Computed values

ωB97X-D3(BJ) predicts that the exit-channel complex of the gas-phase BBr3 + AlI3 → BBr2I + AlBrI2 ligand exchange (spin multiplicity 1) has an Al–Br distance (bond formed in the reaction) of 2.25 angstrom and an aluminum-bromine bond order from Mayer analysis for the bond that the reaction forms of 1.18.